{"compound": "rhombohedral Sc4MgCu2Au", "space_group": "R-3m, rhombohedral", "method": "r2SCAN", "V_zz(Mg) [×10²¹ V/m²]": -0.68, "EFG asymmetry (Mg)": 0.00, "Mg quadrupolar coupling magnitude [MHz]": 3.28, "highest nuclear quadrupole resonance frequency of magnesium [MHz]": 0.983, "V_zz(Cu) [×10²¹ V/m²]": 1.52, "EFG asymmetry (Cu)": 0.00}
{"compound": "orthorhombic Ti6MoRh5", "space_group": "Cmmm, orthorhombic", "method": "r2SCAN", "V_zz(Mo) [×10²¹ V/m²]": -0.16, "EFG asymmetry (Mo)": 0.97, "Mo quadrupolar coupling magnitude [MHz]": 0.084, "highest nuclear quadrupole resonance frequency of molybdenum [MHz]": 0.022}